| crystal | symmetry | case | functional | remark | result |
|---|---|---|---|---|---|
| Ag2S | P212121 | (001) surface, 7.1 Å film | PBEsol+D3 | doubtful: it includes the strain energy of another functional's geometry | surface energy γ 0.83 J/m^2 |
| Ruddlesden-Popper Sr3Mn2O7 | - | V_{O}⁰ defect (site 3 of 3), 48-atom cell | PBEsol+DMFT | not the ground state | highest long-lived on-site d-electron moment in the paramagnetic (PM) phase 3.623 Bohr magnetons; largest unscreened (instantaneous) d-shell local moment 3.763 Bohr magnetons |
| C15 TiCo2 | - | Ge_{Ti} defect, 1 in 8 | r2SCAN meta-GGA | - | ΔE_sub -1.70 eV |
| Y2MnNiO6 | C2/m | neutral Mn-on-Y antisite, 40-atom cell, from the pure elements | r2SCAN+rVV10 | - | E_form 5.86 eV |